Computed values

At the optB88-vdW//rev-vdW-DF2 level, the decomposition of surface-bound CHNH to surface-bound HCN and hydrogen adatom on Ru(0001) (remark: not checked against measurements) shows an energy of reaction with all species adsorbed separately of 0.03 eV.